First-principles data

crystal	case	functional	remark	result
porous OSG low-k dielectric (SiCOH) with Si:CH3 = 3:2 (represented by Si27C18O45H54)	reaction Si-O + HBr → Si-Br + H-O of one molecule with one Si-O bond, at one 1.63 Å bond picked for a low product, with the attacked Si bonded to 3 O and 1 C, and the leaving O to 2 Si at an angle of 151° to the bond, in the product	r2SCAN+rVV10	the glass is a bond-switching model	net Bader charge of the silicon atom under attack 3.02 e; Bader charge on the leaving O atom -1.47 e; Bader charge q of the Br from the incoming molecule -0.71 e; q_Bader(transferred H) 0.64 e
ZrCp(NMe2)3 adsorbed on Si(110), with one H on each top Si atom	adsorbed without dissociation, 0.80/nm²	r2SCAN+rVV10	-	net charge of the adsorbed species by Bader partitioning 0.00 e; vacuum level shift ΔE_vac due to adsorption -0.15 eV
glassy InGaZnO4	O atom (neighbours Ga at 1.85 Å (which has 4 O), Zn at 2.07 Å (4 O), In at 2.12 Å (4 O), Zn at 2.38 Å (5 O); 2.14 Å from the defect) at an O vacancy (charge +1; the missing O was bonded to 2 In, 1 Ga and 1 Zn; nearest metals In at 2.1 Å, In at 2.2 Å, Ga at 2.4 Å, Zn at 2.5 Å and In at 3.2 Å)	r²SCAN	a learned potential made the glass; this form is never the stable one in HSE06	s-like net spin within the atom's PAW radius 0.007 electrons; np↑ − np↓ within the atomic PAW sphere 0.064 electrons
the reaction CH3N(CH3)CH2CH(CH2)O* → CH3N(CH3)CH2CHCH2* + O* on Al-terminated θ-CuAl2(001)	-	harmonic transition-state theory on optB88-vdW//rev-vdW-DF2	the same calculation in rev-vdW-DF2 missed its lab check on barriers; the surface itself rearranges	log10 kf(200 °C) in s⁻¹ 10.2; log10 kf(300 °C) in s⁻¹ 10.8; log10 kf(400 °C) in s⁻¹ 11.2